We ran r²SCAN on Y₂Cu₃ (space group Cmcm) and found that its intraband plasma frequency is 3.83 eV, its vF,rms is 4.29 ×10⁵ m/s, its product of resistivity and mean free path is 15.6 ×10⁻¹⁶ Ω m², its ωp,min is 2.89 eV, its Drude plasma energy (maximum over directions) is 4.70 eV and its best-axis ρλ is 10.4 ×10⁻¹⁶ Ω m².

We ran r²SCAN on Co₂Rh₅Ir₂ (space group C2/m) and found that its intraband plasma frequency is 3.05 eV, its vF,rms is 2.10 ×10⁵ m/s, its product of resistivity and mean free path is 12.2 ×10⁻¹⁶ Ω m², its ωp,min is 2.83 eV, its Drude plasma energy (maximum over directions) is 3.19 eV and its best-axis ρλ is 11.3 ×10⁻¹⁶ Ω m².

When Li₂PtGa₂ (space group R3̄m) is calculated with r²SCAN, the intraband plasma frequency is 7.13 eV, the vF,rms is 10.6 ×10⁵ m/s, the product of resistivity and mean free path is 10.5 ×10⁻¹⁶ Ω m², the ωp,min is 5.60 eV, the Drude plasma energy (maximum over directions) is 7.78 eV and the best-axis ρλ is 8.90 ×10⁻¹⁶ Ω m².

We ran r²SCAN+rVV10 on La₂Rh₃Bi₅ (space group Cmc2₁) and found that its intraband plasma frequency is 1.35 eV, its vF,rms is 2.01 ×10⁵ m/s, its product of resistivity and mean free path is 61.9 ×10⁻¹⁶ Ω m², its ωp,min is 1.06 eV, its Drude plasma energy (maximum over directions) is 1.49 eV and its best-axis ρλ is 52.6 ×10⁻¹⁶ Ω m².

When RuCl₂F₅ (space group P1̄) is calculated with r²SCAN+rVV10, the intraband plasma frequency is 0.64 eV, the vF,rms is 1.04 ×10⁵ m/s, the product of resistivity and mean free path is 144 ×10⁻¹⁶ Ω m², the ωp,min is 0.09 eV, the Drude plasma energy (maximum over directions) is 1.07 eV and the best-axis ρλ is 52.7 ×10⁻¹⁶ Ω m².

When Mn2Pd4GaSn (space group R-3m) is calculated with r²SCAN, the intraband plasma frequency is 5.78 eV, the vF,rms is 7.54 ×10⁵ m/s, the product of resistivity and mean free path is 11.9 ×10⁻¹⁶ Ω m², the ωp,min is 5.31 eV, the Drude plasma energy (maximum over directions) is 6.01 eV and the best-axis ρλ is 11.0 ×10⁻¹⁶ Ω m².

When Hf₆Ge₂B (space group P6̄2m) is calculated with r²SCAN, the intraband plasma frequency is 3.22 eV, the vF,rms is 4.26 ×10⁵ m/s, the product of resistivity and mean free path is 20.4 ×10⁻¹⁶ Ω m², the ωp,min is 2.19 eV, the Drude plasma energy (maximum over directions) is 4.64 eV and the best-axis ρλ is 9.91 ×10⁻¹⁶ Ω m².

When Ni₁₂Pt₂Ge₇ (space group P6̄) is calculated with r²SCAN, the intraband plasma frequency is 3.97 eV, the vF,rms is 4.56 ×10⁵ m/s, the product of resistivity and mean free path is 14.9 ×10⁻¹⁶ Ω m², the ωp,min is 3.68 eV, the Drude plasma energy (maximum over directions) is 4.50 eV and the best-axis ρλ is 10.2 ×10⁻¹⁶ Ω m².

We ran r²SCAN on Y₆PtCu₂ (space group Immm) and found that its intraband plasma frequency is 1.79 eV, its vF,rms is 1.83 ×10⁵ m/s, its product of resistivity and mean free path is 30.7 ×10⁻¹⁶ Ω m², its ωp,min is 1.56 eV, its Drude plasma energy (maximum over directions) is 2.07 eV and its best-axis ρλ is 23.0 ×10⁻¹⁶ Ω m².

When Ti₆CoSe₂ (space group P6̄2m) is calculated with r²SCAN, the intraband plasma frequency is 2.90 eV, the vF,rms is 2.88 ×10⁵ m/s, the product of resistivity and mean free path is 17.3 ×10⁻¹⁶ Ω m², the ωp,min is 1.55 eV, the Drude plasma energy (maximum over directions) is 4.52 eV and the best-axis ρλ is 7.19 ×10⁻¹⁶ Ω m².

We ran r²SCAN on TaMo₂ (space group I4/mmm) and found that its intraband plasma frequency is 6.88 eV, its vF,rms is 8.90 ×10⁵ m/s, its product of resistivity and mean free path is 9.57 ×10⁻¹⁶ Ω m², its ωp,min is 6.31 eV, its Drude plasma energy (maximum over directions) is 7.15 eV and its best-axis ρλ is 8.86 ×10⁻¹⁶ Ω m².

When LaGaAl (space group C2/m) is calculated with r²SCAN, the intraband plasma frequency is 2.68 eV, the vF,rms is 3.83 ×10⁵ m/s, the product of resistivity and mean free path is 28.3 ×10⁻¹⁶ Ω m², the ωp,min is 2.38 eV, the Drude plasma energy (maximum over directions) is 3.00 eV and the best-axis ρλ is 21.8 ×10⁻¹⁶ Ω m².